Computed values

| formula | symmetry | system | theory | remark | result |
|---|---|---|---|---|---|
| defect chalcopyrite zinc selenogallate | I-4, no. 82 | -2% biaxial strain parallel to (001) | DFT-PBE | - | me* 0.14 m_e |
| KEuPd5Cu5 | Cmm2 | - | DFT-PBEsol | - | maximum local spin moment 6.444 Bohr magnetons |
| cadmium zinc sulfide (CdZn2S3) | P3m1, no. 156 | -1.2% [1-100] uniaxial strain | revPBE+D3(BJ) | - | calculated band gap 1.5 eV |
| Sn3S2Se | P-3m1, no. 164 | - | DFT-r2SCAN | - | volume per atom 25 Å^3/atom |
| breithauptite (nickel monoantimonide) | P6_3/mmc, no. 194 | +2% [0001] uniaxial strain | DFT (LDA) | - | mean density of states in a window of roughly ±0.2 eV centred on EF 0.454 states/eV per atom; mean carrier speed at the Fermi energy 6.587 10⁵ m/s; E_strain 2.545 meV/atom; uniaxial stress (tension positive) 3.036 GPa |
| SnSi2Ge3 | Imm2, no. 44 | - | r2SCAN+SOC | doubtful: it includes the strain energy of another functional's geometry | E_form 0.1 eV per atom |
| Cs2In2Br3F3 | R3m | +3.6% biaxial strain in the (0001) plane, other dimensions held | PET-OMat-S (machine-learned potential) | - | E_strain 7.405 meV/atom; half-trace of the in-plane stress tensor (compression negative) 0.940 GPa |
| hafnium platinum vanadium telluride (HfPtVTe6) | P3m1, no. 156 | - | PBE+D3(BJ) | - | ρ 8.478 g/cm³; average distance from each atom to its closest neighbor 2.754 angstrom; unit-cell parameter a 3.899 angstrom; cell length c 17.71 angstrom; avg. NN distance at the Pt site (6 neighbors) 2.665 angstrom |
| InPbAsI2 | P-6m2, no. 187 | - | r2SCAN+rVV10 | - | mean density of states in a window of roughly ±0.2 eV centred on EF 0.041 states/eV per atom |
| yttrium thallium zinc phosphide (Y3TlZnP4) | P-43m, no. 215 | - | DFT-PBE | - | calculated direct band gap 1.831 eV |
| sodium magnesium gallium oxide (NaMgGaO3) | C2/c, no. 15 | - | r2SCAN+D3(BJ)-ATM | - | me* 0.35 m_e |
| Na2SO | P31m, no. 157 | +2% biaxial strain parallel to (0001) | mBJ | - | calculated direct band gap 3.994 eV |
| intermetallic Co7PtPd6 | P4/mmm, no. 123 | 16 GPa | vdW-DF2 | - | mean density of states in a window of roughly ±0.4 eV centred on EF 1.110 states/eV per atom; near-EF spin polarization -71.68 %; maximum local spin moment 1.765 Bohr magnetons |
| MgZnSeTe | Pmm2, no. 25 | - | PBEsol+U | - | volume per atom 27 Å^3/atom |
| PbSi4C5 | I-4m2, no. 119 | - | DFT-PBEsol | - | E_form 0.2 eV per atom |
| indium gallium aluminum arsenide (InGa2Al3As6) | Pm, no. 6 | [010], [001] shear strain component = +1.5% | PET-MAD-S 1.6+D3(BJ) (machine-learned potential) | - | E_strain 0.582 meV/atom; σ_shear 0.516 GPa |
| intermetallic AgInSn | Cm, no. 8 | -2% biaxial strain parallel to (010) | PET-MAD-S 1.6 (machine-learned potential) | doubtful | volume per atom 22 Å^3/atom |
| intermetallic RhCu | Pmma, no. 51 | - | MACE-MPA-0 (machine-learned potential) | - | volume per atom 13 Å^3/atom |
| HgBrI | P-4m2 | - | PBE+D3(BJ) | - | ρ 6.178 g/cm³; average distance from each atom to its closest neighbor 2.749 angstrom; unit-cell parameter a 4.325 angstrom; cell length c 11.71 angstrom; avg. NN distance at the Br site (2 neighbors) 2.673 angstrom |
| intermetallic NbNi9Al2 | P4/mmm, no. 123 | -0.75% [100] uniaxial strain | PET-MAD-S 1.6 (machine-learned potential) | - | E_strain 0.354 meV/atom; uniaxial stress (tension positive) -1.357 GPa |
| zircon (ZrSiO4) | - | uniaxial ε_[110] = -4.5%, ε⊥ = 0 | PET-MAD-S 1.6 (machine-learned potential) | - | E_strain 21.15 meV/atom; uniaxial stress (tension positive) -14.34 GPa |
| C14 ScOs2 | - | +1% [1-100] uniaxial strain | DFT-r2SCAN | - | volume per atom 17 Å^3/atom |
| aluminum scandium nitride (AlSc4N5) | I4/m, no. 87 | - | PET-OMat-S (machine-learned potential) | - | volume per atom 11 Å^3/atom |
| tin tungsten sulfide (SnWS4) | P3m1, no. 156 | - | SevenNet-0 (machine-learned potential) | doubtful: it includes the strain energy of another functional's geometry | E_form -0.5 eV per atom |
| zirconium molybdenum selenide (ZrMoSe5) | Pm, no. 6 | 2.5 GPa | TPSS | - | calculated band gap 0.0 eV |
| HfGe2SiO8 | Cmmm, no. 65 | +3.6% [010] uniaxial strain | DFT-PBEsol | - | uniaxial stress (tension positive) 14.58 GPa |
| magnesium cadmium zinc selenide (MgCd3Zn3Se7) | R3m, no. 160 | under biaxial strain of +4.5% in the (0001) plane, other dimensions fixed | DFT (LDA) | - | calculated band gap 0.7 eV |
| ZrV2N3 | Immm | - | DFT-PBEsol | - | volume per atom 10 Å^3/atom |
| potassium tin oxide (K2SnO2) | Immm, no. 71 | at the lattice parameters of K2ZnO2 | AM05 | - | calculated band gap 0.0 eV |
| HgMg3S3Se | P3m1, no. 156 | at the lattice parameters of HgCd3S3Se | SevenNet-0 (machine-learned potential) | - | VRH shear modulus G 19.45 GPa; Young's modulus E in the Hill approximation 49.10 GPa; elastic stiffness constant C11 61.16 GPa; elastic stiffness constant C12 23.61 GPa; elastic stiffness constant C13 17.68 GPa; elastic stiffness constant C33 69.89 GPa |
| iron cobalt selenide (Fe5CoSe6) | P-3m1, no. 164 | - | DFT-PBEsol | - | mean density of states in a window of roughly ±0.4 eV centred on EF 1.140 states/eV per atom; near-EF spin polarization -45.35 %; maximum local spin moment 2.417 Bohr magnetons |
| PtNi3Ge2Si2 | Pm, no. 6 | - | RPBE | doubtful: it includes the strain energy of another functional's geometry | E_form -0.3 eV per atom |